Q: What does r²SCAN give for oxygen vacancy with incorporated chlorine near the interface between amorphous La<sub>2</sub>O<sub>3</sub> and the amorphous SiO<sub>2</sub> beneath it (1.8 Å into the amorphous La2O3 from interface 1) (remark: one site in one model; shallow levels aren't counted; includes a wider rearrangement of the stack)?
A: The equilibrium trap charge state with E<sub>F</sub> at E<sub>v</sub> of a-La<sub>2</sub>O<sub>3</sub> is 1 e and the stable charge state at the CBM of amorphous La<sub>2</sub>O<sub>3</sub> is 0.00 e.